Relaxed structures from a DFT study of the gas-phase oxidative addition Cu(acac) + NH3 → CuH(acac)(NH2); acac: acetylacetonate

They can include metastable forms and fragments. Learned potentials proposed many of the starting structures.

A free molecule (5 C, 1 Cu, 10 H, 1 N and 2 O atoms, triplet), relaxed in ωB97X-D3(BJ):
19
pbc="F F F"
Cu 0.039 2.062 0.165
C -1.654 -1.212 2.299
H -1.642 -2.302 2.163
H -2.694 -0.851 2.288
H -1.233 -0.96 3.285
C -0.872 -0.479 1.232
O -0.859 0.783 1.347
C -0.234 -1.225 0.218
H -0.333 -2.311 0.248
C 0.518 -0.664 -0.826
C 1.154 -1.575 -1.853
H 0.948 -2.637 -1.664
H 2.243 -1.41 -1.853
H 0.781 -1.303 -2.853
O 0.724 0.58 -0.996
H -0.426 3.293 0.986
N 0.988 3.201 -1.13
H 1.059 4.218 -1.136
H 1.492 2.793 -1.921
